tetragonal Pd$_{6}$InSb (#123), V$_\text{Sb}$[0] center, 32-atom supercell, referenced to the pure elements
functional: r²SCAN
defect formation energy: 3.4 eV

monoclinic MgIn$_{2}$S$_{2}$Te$_{2}$ (#5)
functional: mBEEF
average electron effective mass: 0.25 m₀

rhombohedral PtPdNi$_{2}$ (11$\bar{2}$0) (#166), 5.3 Å thick film
functional: r²SCAN
average DOS within approximately ±0.2 eV of the Fermi level: 1.062 states/eV per atom
electron spin polarization in an energy window around E$_{F}$: -35.88 %
maximum local spin moment: 1.051 μB

triclinic ZrS$_{2}$Br$_{2}$ (#2)
functional: rev-vdW-DF2
remark: doubtful: it includes the strain energy of another functional's geometry
ΔH$_{f}$: -1.5 eV/atom

rhombohedral Ti$_{2}$GaN (11$\bar{2}$0) (#160), 8.9 Å thick film
functional: DFT-LDA
remark: doubtful: it includes the strain energy of another functional's geometry
E$_{surf}$: 2.5 J m-2

PbSn2Te3 (Immm)
functional: HSE
volume: 33 Å3/atom

cubic VRuIrGa (1 1 0) (#216), 4.2 Å thick film
functional: vdW-DF-cx
workfunction: 4.6 eV

Ag2Cr3TaS8 (P2/m)
functional: r²SCAN
remark: not the ground state
maximum local spin moment: 2.874 μB

orthorhombic YInN$_{2}$ (#47)
functional: DFT-LDA
remark: doubtful
hole effective mass (harmonic mean over directions): 0.452 m₀

monoclinic PbRuO$_{3}$ (#11)
functional: SevenNet-0+D3(BJ) (machine-learned potential)
remark: doubtful: it relaxed to a cell whose proportions differ from the given one's by over 8%
volume: 13 Å3/atom

orthorhombic FeCo$_{3}$Pd$_{3}$ (1 0 0) (#44), 6.6 Å thick film
functional: r²SCAN
net spin moment: 1.4 μB per atom

hexagonal BaCuBi (11$\bar{2}$0) (#187), 11.6 Å thick film
functional: DFT-LDA
average DOS within approximately ±0.2 eV of the Fermi level: 0.179 states/eV per atom

trigonal Ca$_{3}$YAl$_{8}$ (#156), Sn$_\text{Al}$ center (site 3 of 4), substitution level 1/24
functional: r²SCAN+SOC
average DOS within approximately ±0.4 eV of the Fermi level: 0.487 states/eV per atom

orthorhombic Nb$_{4}$Co$_{2}$Ag (#65)
functional: SOGGA11
volume: 16 Å3/atom

orthorhombic Au$_{7}$AgIn$_{6}$Sn$_{2}$ (#25)
functional: DFT-LDA
average DOS within approximately ±0.4 eV of the Fermi level: 0.328 states/eV per atom

ZrAg5 (C2/m)
functional: EAM (force field)
volume: 18 Å3/atom